Calculated properties

## FeY₂NaO₆ (R3̄), under uniaxial strain of +3% in the [0001] direction, other dimensions fixed
mBJ results
m_e*: 2.89 m_0

## PbHfO2S (P4/mmm)
DFT-r2SCAN results
m_e*: 0.19 m_0

## Mg2TiGeO6 (R3)
DFT (LDA) results
m_e*: 1.37 m_0

## ordered ZnS₀.₅Se₀.₅ (Cm), +0.5% isotropic strain within the (100) plane
DFT-PBEsol results
m_e*: 0.13 m_0

## SnPbO₃ (Pm3̄m), at p = 5 GPa
DFT-r2SCAN results
m_e*: 0.28 m_0

## rhombohedral CsGeBr₃ (R3m)
DFT-PBEsol results
remark: doubtful: the result may have an error that comes from the set-up or the analysis
m_e*: 0.11 m_0

## LaYAl2O6 (R32), +2.4% uniaxial strain along [0001]
revPBE results
m_e*: 1.27 m_0

## PbGeTi₂O₆ (I4mm), -2% isotropic strain within the (001) plane
DFT-PBE results
remark: doubtful
m_e*: 1.35 m_0

## Al₃AgLi₂O₆ (C2/m)
DFT-PBE results
m_e*: 0.45 m_0

## ordered Mg₀.₈Hg₀.₂O (R3̄m)
DFT-r2SCAN results
m_e*: 0.46 m_0

## AlScO₃, two-dimensional crystal
DFT-PBEsol results
m_e*: 0.71 m_0

## Cs₂GeSe₃ (C2/m)
DFT-r2SCAN results
m_e*: 1.45 m_0

## In4Ga3AlN8 (Pm), +4.5% shear strain between [001] and [010]
AM05 results
m_e*: 0.08 m_0

## InScSi₂O₇ (C2), at p = 3 GPa
optB88-vdW results
m_e*: 0.54 m_0

## ordered Sc₀.₅In₀.₅N (P4/mmm)
DFT (LDA) results
remark: doubtful
m_e*: 0.31 m_0

## Ti₃SrBa₂O₉ (P4mm), +0.8% isotropic strain within the (001) plane
DFT-PBEsol results
m_e*: 0.58 m_0

## ZrO2 (P42/nmc)
DFT-PBEsol results
m_e*: 0.75 m_0

## wurtzite CdSe (P6₃mc), +2.4% isotropic strain within the (0001) plane
DFT-PBE results
m_e*: 0.05 m_0
experiment: unstrained CdSe (P63mc): electron mass 0.13 m_e (at Γ)

## ordered Si₀.₂₅Ge₀.₇₅C (P4̄3m), under uniaxial strain of +2% in the [001] direction
GFN1-xTB (tight binding) results
m_e*: 0.53 m_0

## Mg5Zn3S4Se4 (Cm)
DFT-r2SCAN results
m_e*: 0.22 m_0

## MoSeS (C2/m), -2% isotropic strain within the (100) plane
PBE+D3(BJ) results
remark: doubtful
m_e*: 0.48 m_0

## Al₂GaScO₆ (R3)
DFT-PBEsol results
m_e*: 0.45 m_0

## Pb2OF2 (Cmmm)
DFT-r2SCAN results
m_e*: 0.24 m_0

## HInO₂ (Pmn2₁), under uniaxial strain of +3% in the [001] direction, other dimensions fixed
DFT-PBEsol results
m_e*: 0.22 m_0